Calculated properties

- charge-compensated La/Gd co-doped polar orthorhombic Hf0.5Zr0.5O2 (Pca2_1) with La on 3.12% and Gd on 3.12% of cation sites and vacancies on 1.56% of O sites, σ = 0, Hf15Zr15LaGdO63 SQS (one configuration), monodomain, direction 1 = longest axis, direction 3 = +P defined from the fluorite structure: DFT-PBEsol (remark: not checked against measurements) stiffness coefficient C44 81 GPa, stiffness coefficient C55 79 GPa, stiffness coefficient C66 112 GPa
- yttrium replacing hafnium paired with a vacancy of oxygen at the 180-degree domain wall on (100) in polar orthorhombic (Pca21) Hf0.5Zr0.5O2, unchanged tetragonal pattern, no offset of the polar layers, alternating (001) cation layers, defect complex of charge +1 at (0, 0, 0) and (0.25, -0.25, 0.25) in the nonpolar parent's unit cell, 3-coordinated O site, one complex per 51 Å² of domain wall: LDA on r2SCAN+rVV10 geometries (remark: not checked against measurements; the defect changes its form as the wall passes; uncorrected for its images' field, which can attract the wall) magnitude of ΔE between the domains on either side of the wall 0.171 eV
- ZnEt2 adsorbed on amorphous Si2N2O with 1.7 NH2, 3.4 OH and 3.4 NH per nm², molecular adsorption, coverage 0.85 nm⁻²: r2SCAN+rVV10 (remark: one small patch, and a learned potential made the glass; the surface is metastable, as it has a lower form) adsorbate net charge from Bader analysis -0.01 e, VL shift upon adsorption 0.27 eV
- CuAl2 (I4/mcm, tetragonal), Nb(Al): RPBE + defect scattering theory (remark: not checked against measurements) direction-averaged residual resistivity per atomic percent in the dilute limit 14.8 μΩ cm per at.%
- the hcp Re(0001) / fcc Ir(111) junction, listed from the bottom up, strained by up to 0.7%, close-packed rows parallel: DFT-r2SCAN (remark: this method missed its lab check; an idealized interface) Re/Ir work of adhesion, Re lower and Ir upper 6.11 J/m^2
- B/P co-doped amorphous silica (3 B and 2 P per 14 Si, Si28B6P4O75 supercell), reaction Si-O + NH3 → Si-NH2 + H-O of one molecule with one Si-O bond, representative scissile bond of 1.61 Å, attacked Si center 4-fold coordinated by O, departing O 2-fold by Si with a bond angle of 139°: PBE0-D3(BJ) on r2SCAN+rVV10 geometries (remark: the same calculation in r2SCAN+rVV10 missed its lab check on reaction energies; the glass is a bond-switching model; other bonds change too) ΔrE relative to the infinitely separated molecule and glass, negative if exoergic 0.73 eV
- PhSH adsorbed on dried amorphous SiO2, with strained, exposed Si and 1.4 free OH per nm², coverage 0.69 per nm², intact: r2SCAN+rVV10 (remark: one small patch, and a learned potential made the glass; the surface is metastable, as it has a lower form) shortest S-Si bond length between adsorbate and surface 2.35 Å, largest change in S–C bond distance upon adsorption 0.024 Å
- gas-phase reaction MnCl(CO)5 → Mn(CO)5 + Cl: a collision-limit estimate on CCSD(T)//PBE0-D3(BJ) (remark: not checked against measurements; a large T1 diagnostic) upper-bound log10 k(p→∞) at 200 °C, with k in s⁻¹ -17.8, upper-bound log10 k(p→∞) at 300 °C, with k in s⁻¹ -11.7, upper-bound log10 k(p→∞) at 400 °C, with k in s⁻¹ -7.4
- amorphous GaZnO_x (Ga/Zn = 1/2), O atom (neighbours Zn at 1.94 Å (which has 4 O), Zn at 1.99 Å (4 O), Zn at 2.02 Å (4 O), Zn at 2.06 Å (5 O); 2.35 Å from the defect) at interstitial H (charge 0; as H on metal; nearest metals Zn at 1.7 Å, Zn at 1.8 Å, Zn at 1.9 Å, Zn at 2.8 Å and Zn at 3.5 Å): HSE06 on r2SCAN geometries (remark: a learned potential made the glass; the structure isn't a minimum in HSE06; this form is never the stable one in HSE06) ¹⁷O a_iso -47.3 MHz, smallest-magnitude principal component of the oxygen-17 hyperfine interaction -21.5 MHz, ¹⁷O hyperfine tensor eigenvalue of second-largest magnitude -21.9 MHz, ¹⁷O hyperfine principal value (largest in magnitude) -98.6 MHz
- CH3(a) → CH2(a) + H(a) on the Ir(111) facet: rev-vdW-DF2 (remark: this method missed its lab check) forward barrier Ea,fwd, referenced to the adsorbed reactant 0.31 eV
- initially bare β-Si3N4(10-10), after adsorbing 4.5 HF per nm², 1.32 nm² cell: HSE06//r2SCAN+rVV10 (remark: a rebuilt layer, which a real surface needn't reach) ΔE_vac vs. the unmodified surface (referenced to the potential deep in the slab) -0.33 eV
- Co–Tl pair (neutral atoms, isolated), lowest unrestricted SCF solution located: scalar-relativistic r2SCAN ⟨S^2⟩ at 2.4 Å separation 2.14
- Si(100)-(2×1) slab fully H-capped at the dimers, one H per dimer atom, etch step (*O)(*Si)(*SiH)SiH + HCl(g) → (*O)(*Si)SiHCl + *SiH2 (HCl breaking the Si-Si dimer bond; O inserted in one of its back bonds), lateral cell area of 1.18 nm²: ωB97M-V//r2SCAN+rVV10 with a CCSD(T) cluster correction (remark: r2SCAN+rVV10 missed its lab check on barriers) Ea from the adsorbed state 1.80 eV, transition-state energy relative to the separated reactants 1.51 eV, energy barrier for the back reaction 2.82 eV
- HfC (Fm-3m, cubic), Cu(i): DFT-r2SCAN (remark: not checked against measurements) Cu defect formation energy (reference: elemental bulk Cu) 5.46 eV
- m-HfO2(010) with TiN(001) top and bottom electrodes and 7.5 additional O atoms per nm², O atom (bonded to 4 Hf at 2.06 to 2.81 Å; 4.6 Å into the monoclinic HfO2(010) from the electrode's outer plane) in a stack: LAK ΔSCF on r2SCAN geometries (remark: atoms' shifts narrowly missed their lab check; one small model of the interface; the shift's zero is unsure by a few tenths of an eV) O 1s binding energy shift relative to the average in monoclinic HfO2(010) at 3 to 5.5 Å from the metal -0.03 eV
- CH3CH2CH2 on Si-terminated MnP-type RhSi(011), axes b < a < c: rev-vdW-DF2 minimum adsorbate–surface C–Si distance 1.91 Å, longest C-C bond length in the adsorbate 1.53 Å
- dissociation of SiI3OC(CH3)(CHC(CH3)(O))* into acac* and SiI3* on Ru/Si-terminated RuSi(110) (CsCl structure), acac: acetylacetonate: harmonic transition-state theory on r2SCAN+rVV10//rev-vdW-DF2 (remark: the same calculation in rev-vdW-DF2 missed its lab check on barriers; a lower, chelated state may have been missed; it probably has a faster way to split; only an estimate, as no saddle converged) log₁₀ of the forward rate constant kf (s⁻¹) at 200 °C 5.6, log₁₀ of the forward rate constant kf (s⁻¹) at 300 °C 6.7, log₁₀ of the forward rate constant kf (s⁻¹) at 400 °C 7.6
- cyclo[C(CHCH3)CCHCHCH]_ad + O_ad → cyclo[C(CHCH2)CCHCHCH]_ad + OH_ad on the (10-15) surface of Ru: harmonic transition-state theory on r2SCAN+rVV10//rev-vdW-DF2 (remark: the same calculation in rev-vdW-DF2 missed its lab check on barriers) log10 of the forward reaction rate per site in s⁻¹ at unit coverages and 200 °C 4.1, log10 of the forward reaction rate per site in s⁻¹ at unit coverages and 300 °C 5.5, log10 of the forward reaction rate per site in s⁻¹ at unit coverages and 400 °C 6.5, 300 °C reverse rate constant per site at unit coverages, log10(k/s⁻¹) 2.7
- stannite Cu2ZnGeTe4, r2SCAN-relaxed structure: r2SCAN + spin-orbit coupling (remark: without dispersion, so weakly bound layers or chains may lie too far apart; its Fermi surface is small, so slight doping could change this greatly; it has a gap, or nearly one, in some functional, so may be no metal) ρ₀λ product along a (constant mean free path approximation) 330 ×10⁻¹⁶ Ω m², ρ₀λ product along c (constant mean free path approximation) 364 ×10⁻¹⁶ Ω m², ρ×λ figure of merit (constant mean free path, from the isotropic average of the conductivity tensor) 341 ×10⁻¹⁶ Ω m²
- gaseous LaCp2, name: bis(cyclopentadienyl)lanthanum: binary-encounter-Bethe (BEB) theory on Hartree-Fock orbitals with an ωB97M-V threshold (remark: not checked against measurements; Hartree-Fock's electronic state may differ from DFT's) maximum of the total ionization cross section σ_ion(E) for electron collisions 27.9 Å², electron energy at the ionization cross section maximum 66 eV
- amorphous ZrO2 network, reaction Zr-O + NH3 → Zr-NH2 + H-O of one molecule with one Zr-O bond, at the bond with the lowest TS energy found: rev-vdW-DF2 on r2SCAN+rVV10 geometries (remark: barely checked against measurements; a learned potential made the glass; probably about 0.2 eV too low, to judge by coupled cluster on molecules; the search is unsure in glasses with a metal; the molecule may have easier ways to react; the attacked bond doesn't fully break; includes the molecule's move from another atom, where it may react more easily) activation energy Ea from the lowest-energy pre-reaction state at the bond 0.55 eV
- uncovered (111) face of CoSi2 with a terminal silicon–cobalt–silicon trilayer, surface Si atom (bonded to 3 Co and 3 Si, and to O of the adsorbate; 0.1 Å below the adsorbate-free surface's top heavy atom) beside reacted AlMe2(OiPr) (split into C4H10AlO (on Co and Si) and CH3 (on Si)), 0.91 nm⁻² coverage: r2SCAN+rVV10 (remark: other products may be lower) shortest Si–Co bond 2.26 Å, longest Si-Co bond distance 2.28 Å, lower end of the Si–Si bond-length range 2.57 Å, longest Si–Si bond length 2.60 Å, Si–O(ads) bond length 1.79 Å
- wurtzite AlN with 16.7% Yb on the cation sublattice, 0 GPa, Al40Yb8N48 quasirandom supercell, single configuration: DFT-r2SCAN low-frequency dielectric constant for E ⊥ c, clamped cell 8.70, static dielectric tensor component ε33 at fixed strain 10.87
- Rh (Fm-3m, cubic), Mo(Rh): optB86b-vdW on r2SCAN geometries (remark: not checked against measurements) Mo defect formation energy (reference: elemental bulk Mo) -0.99 eV
- As on Ga's site with added H near the interface of Al2O3 on As-terminated In0.5Ga0.5As(001), 8.3 Å into the In0.5Ga0.5As from interface 1, the upper As-terminated (001) face of In0.5Ga0.5As against Al2O3: DFT-r2SCAN (remark: one site in one model; the passivant doesn't stay bonded at the defect; this method missed its lab check) As-H bond length, charge state +1 1.528 Å, ν̃_harm(As-H), charge state +1 1916 cm⁻¹, anharmonic As-H stretch wavenumber, charge state +1 1773 cm⁻¹, As-D stretch frequency in the harmonic approximation, charge state +1 1364 cm⁻¹, anharmonic As-D LVM wavenumber, q = +1 1289 cm⁻¹
- a-In–Ga–Zn–O with cation ratio In:Ga:Zn = 3:1:2, Ga atom (bonded to 4 O; 3.75 Å from the defect) at interstitial H (charge -1; as a hydroxyl; nearest metals In at 2.7 Å, In at 2.8 Å, In at 2.8 Å, Ga at 2.9 Å and Zn at 3.3 Å): DFT-r2SCAN (remark: such values missed their lab check; a learned potential made the glass; it may ionize in a larger cell; metals trap two of the electrons, and in HSE06 such forms are almost never as stable as charge +1) ⁷¹Ga quadrupole coupling constant (C_Q) 12.4 MHz, EFG tensor asymmetry 0.71
- Cl interstitial in amorphous In-Zn-O (In:Zn = 1:3), site where it sits as a chloride ion in charge state -1, Cl bonded to two Zn atoms at 2.23 and 2.63 Å, EF at the CBM, relative to ½Cl2: DFT-r2SCAN (remark: a learned potential made the glass; not checked against measurements; one site in one model) E_f (q = -1) -0.31 eV
- reactant complex of the gas-phase ligand exchange Si(CH3)3(N(CH3)2) + SiH2Cl2 → SiCl(CH3)2(N(CH3)2) + SiH2ClCH3, multiplicity = 1: ωB97X-D3(BJ) Si-C internuclear distance for the bond formed in going from reactants to products 3.62 Å, MBO(Si–C) for the bond formed during the reaction 0.00
- CH2C(CH2)N(ads) → CH2CN(ads) + CH2(ads) on NiSi2(111) with Si termination: harmonic transition-state theory on optB88-vdW//rev-vdW-DF2 (remark: the same calculation in rev-vdW-DF2 missed its lab check on barriers) log₁₀ of the forward rate constant kf (s⁻¹) at 200 °C -6.0, log₁₀ of the forward rate constant kf (s⁻¹) at 300 °C -2.6, log₁₀ of the forward rate constant kf (s⁻¹) at 400 °C -0.2, 300 °C reverse rate constant per site at unit coverages, log10(k/s⁻¹) 6.0
- a-In–Ga–Zn–O with cation ratio In:Ga:Zn = 1:1:4, O atom (bonded to 4 Zn at 1.97 to 2.07 Å), defect-free quenched configuration #3: r2SCAN with semicore states (remark: such values missed their lab check; a learned potential made the glass; the sign means little, as η is near 1) C_Q(¹⁷O) 3.30 MHz
- gaseous MoCl6, name: molybdenum hexachloride: binary-encounter-Bethe (BEB) theory on Hartree-Fock orbitals with an ωB97M-V threshold (remark: not checked against measurements; Hartree-Fock's electronic state may differ from DFT's) maximum of the total ionization cross section σ_ion(E) for electron collisions 21.7 Å², electron energy at the ionization cross section maximum 72 eV
- amorphous HfO2 with 6.7 OH per nm², tetrakis(tert-butoxo)hafnium adsorbed on a full inhibitor layer of acetylacetone (enol) (bound by Hacac + OH* → C5H7O2* + H2O; 3.3 per nm²), 1.19 nm² cell, gas at 10 Pa: transition-state theory on rev-vdW-DF2//r2SCAN+rVV10 (remark: not checked against measurements; crowded by its periodic images; one patch of a glass that a learned potential made; with estimated vibrations) common logarithm of the fraction of sites occupied by the intact molecule at equilibrium at 250 °C, disregarding reactions -9.3